DFT results

Within PBEsol, Sr3Sc2O5S in P4/mmm (+1.5% biaxial strain in the (001) plane) is found to have an E_strain of 5.149 meV/atom and an avg. in-plane stress (+ = tension) of 3.415 GPa. Cu2ZnSnS4 in I-4 (+3% uniaxial strain along [001]) was studied in PBEsol, where its frequency of the lowest Γ-point optical mode (negative values denote imaginary frequencies) equals 79.13 cm-1. ordered Nb₂W₀.₅Mo₀.₅ in No. 164 was studied in r2SCAN+SOC, where its V/N equals 17.1 Å³/atom. Within LDA, GeS₆WZr in No. 156 is found to have a density of states within about 0.2 eV of the Fermi energy of 0.218 states/eV per atom. BMoW in No. 63 was studied in r²SCAN, where its V/N equals 12.2 Å³/atom. Ru2CuAl9 in P-3m1 was studied in HSE06, where its frequency of the lowest Γ-point optical mode (negative values denote imaginary frequencies) equals 97.79 cm-1. Within optB88-vdW, MgPb₂SSe₂ in No. 164 is found to have an electron band mass of 0.27 mₑ. Within PBEsol+D3(BJ), LiMgP in No. 166 is found to have a single-crystal elastic constant C33 of 107.4 GPa, a single-crystal elastic constant C44 of 38.37 GPa, a Voigt-Reuss-Hill Poisson ratio ν_VRH of 0.204, a longitudinal wave speed cL in a polycrystal of 7.502 km s⁻¹, a speed of sound (shear waves, polycrystal) of 4.573 km s⁻¹ and a θD from elastic constants of 582.1 K. Sr2CoZnO2Se2 in P3m1 (-0.5% uniaxial strain along [11-20]) was studied in HSE06 (remark: not the ground state), where its avg. transverse strain εT equals 0.156 %. Within PBEsol, AsLiSr in No. 187 is found to have an E_form of -0.95 eV/atom. K₂Li₂O₄Th in No. 12 was studied in HSE06, where its computed band gap equals 4.54 eV. Within SCAN, BaBe₂P₂ in No. 139 (remark: doubtful: it includes the strain energy of another functional's geometry) is found to have an E_form of -0.86 eV/atom. F₆InMgTlZn in No. 216 was studied in r²SCAN (remark: doubtful), where its harmonic mean of the directional hole effective masses equals 1.248 mₑ. Within r²SCAN, H₆NaOsSc in No. 216 (at 8 GPa) is found to have a frequency of the lowest Γ-point optical mode (negative values denote imaginary frequencies) of 202.9 cm-1. Al₃Ga₃P₄Sb₂ in No. 25 was studied in TASK, where its computed band gap equals 1.51 eV. VCrIr3Mn3 in P-6m2 (-1% uniaxial strain along [11-20]) was studied in HSE06, where its computed band gap equals 0.00 eV.